Calculated properties

A Ga atom (with a share of the trapped electrons; neighbours O at 1.88, 1.89 and 1.97 Å; nearest metal Zn at 2.33 Å; 3.94 Å from the defect) at interstitial H (charge -1; as a hydroxyl; nearest metals Zn at 2.4 Å, Ga at 2.5 Å, Zn at 2.6 Å, Ga at 2.6 Å and In at 3.1 Å) in amorphous multicomponent oxide with In, Ga and Zn cations in a mole ratio of 1:4:1 was studied in r2SCAN (remark: such values missed their lab check; a learned potential made the glass; metals trap two of the electrons, and in HSE06 such forms are almost never as stable as charge +1; includes a lasting rearrangement of the glass), where its C_Q(⁷¹Ga) equals -29.4 MHz and its asymmetry parameter of the nuclear quadrupole interaction equals 0.39.
Within rev-vdW-DF2//r2SCAN+rVV10, the reaction Al* + F* + C2H6(g) → Al(C2H5)* + HF(g) at a top Al atom (originally bonded to 6 F) on α-AlF3(01-12) at its sixfold site (1.92 nm² cell) (remark: not checked against measurements) is found to have a ΔE_rxn for the ligand-uptake step of 2.05 eV.
Within r2SCAN+rVV10, one Ne atom in amorphous-phase Al₂SiO₅ (remark: not checked against measurements; a learned potential made the glass; in some cells counted from a lower form of the glass) is found to have a median percolation barrier for diffusion through 5 glass cells, each measured from its deepest site of 1.62 eV and a ZPVE-corrected diffusion energy barrier (top of the easiest percolation path through the glass, lowest-energy site taken as zero, median over 5 cells) of 1.63 eV.
Within r2SCAN with HSE06 band edges, aluminum-site niobium (Nb_{Al}) in Ga₇AlAs₈ (#216) (an ordered alloy) (remark: spin-orbit coupling matters here, and is left out; less sure for a partly filled d or f shell) is found to have a (0/+1) donor level above the valence band of 0.35 eV and a (0/+1) donor level below the conduction band of 1.13 eV.
the dissociation of aqueous [WO₂(C₂H₄O₂)₂(OH)₂] into H⁺ and [WO₂(C₂H₃O₂)₂(OH)(H₂O)]⁻ (ligand, in any protonation state: acetate) was studied in ωB97M-V/SMD//B3LYP-D4 with no outer waters and a literature proton hydration energy (remark: this method missed its lab check; the method's mean absolute error on like measurements is 4.1 log units), where its pKa value at 25 °C equals -0.6 and its ΔrG⦵(25 °C) equals -3.4 kJ/mol.
Hf-substituted α-Ga₂O₃ (R-3c) ([Hf] = 1.3×10²¹ cm⁻³, 3.12% of Ga sites) (periodic array of neutral dopants, at the undoped r2SCAN lattice, no spin-orbit coupling) was studied in r2SCAN (remark: not checked against measurements), where its Fermi level position above the conduction band edge of the undoped host in the rigid-band approximation (RBA) at the same electron count equals 1.280 eV and its N(EF) of the undoped host with rigid bands filled to the same electron concentration equals 2e+21 per eV per cm³.
Within HSE06, Hg on Hf's site in monoclinic HfO2 (P21/c) (charge -1, spin 1/2, about C1 symmetry, nucleus: O with 3 Hf at 2.13 to 2.20 Å and 1 Hg at 2.36 Å, 2.66 Å from the atom with the most spin) is found to have a ¹⁷O hyperfine coupling (Axx + Ayy + Azz)/3 of -19.5 MHz, a ¹⁷O dipolar hyperfine coupling T (A∥ = a_iso + 2T) of -14.8 MHz, an e²qQ/h for ¹⁷O of -1.99 MHz, a nuclear quadrupole coupling asymmetry η of 0.28, an atomic spin population (Voronoi partitioning) of 0.086 electrons and a spin-up minus spin-down s occupation in the atom's PAW sphere of 0.003 electrons.
Within optB88-vdW//rev-vdW-DF2, the forward reaction hfac* + O* → CF₃C(O)CC(CF₃)O* + OH* on the (100) surface of Ir (hfac: hexafluoroacetylacetonate) (remark: the same calculation in rev-vdW-DF2 missed its lab check; the barrier may be too low, as DFT didn't follow the whole path) is found to have a ΔE‡ from the separately adsorbed reactants of 1.02 eV.
Within ωB97X-D3(BJ), the reactant complex (RC) of the silylation WOF₄(g) + SiH₂Cl₂(g) → WO(SiHCl₂)F₃(g) + HF(g) (singlet) is found to have a ΔS(298 K, 1 bar) relative to separated reactants of -147.0 J/(mol K), an additional inter-reactant W–Cl bond distance of 2.89 Å, a Mayer bond order of the additional W–Cl bond between the two reactants of 0.22 and a Hirshfeld partial charge summed over the first reactant's atoms of -0.12 e.
As substituting for Ga near the interface of HfO₂ on GaAs(110) (1.1 Å into the GaAs from interface 2, the lower (110) face of GaAs against HfO2, at a site bonded to 3 As + 1 O) was studied in TASK (remark: one site in one model; includes a wider rearrangement of the stack; the defect moves or rebonds away from this site; not converged with the cell's size; the same calculation in HSE06 missed its lab check), where its effective correlation energy U_eff at charge state -1 equals -0.54 eV, its effective correlation energy U_eff at charge state -2 equals 0.97 eV and its effective correlation energy U_eff at charge state -3 equals -0.07 eV.
Within r2SCAN, hafnium-site vanadium in zircon-type hafnium silicate (in its lowest form at each charge) (remark: not checked against measurements) is found to have a trace of the relaxation volume tensor for q = -1, EF at the VBM of -1.9 Å³ and a relaxation volume at charge -1, Fermi level at the bottom of the conduction band of -5.9 Å³.
gaseous Cu(dmap)2 (name: bis(1-dimethylamino-2-propoxo)copper) was studied in binary-encounter-Bethe (BEB) theory on G0W0 levels//ωB97X-D3(BJ) (remark: not checked against measurements), where its total electron-impact ionization cross section at 50 eV equals 37.1 Å², its total electron-impact ionization cross section at 70 eV equals 40.2 Å², its total electron-impact ionization cross section at 100 eV equals 40.2 Å², its total electron-impact ionization cross section at 200 eV equals 33.4 Å², its total electron-impact ionization cross section at 500 eV equals 20.6 Å² and its total electron-impact ionization cross section at 1000 eV equals 12.7 Å².